DFT results

| compound | symmetry | case | functional | remark | surface energy [J/m2] |
|---|---|---|---|---|---|
| PtIn2 | I4/mcm | (101) surface, 8.5 Å film | PET-OMat-S (machine-learned potential) | - | 0.61 |
| Cu₈Ge(100) surface | I4/mmm, tetragonal | 3.8-Å-thick slab | hybrid DFT (HSE06) | doubtful: it includes the strain energy of another functional's geometry | 1.45 |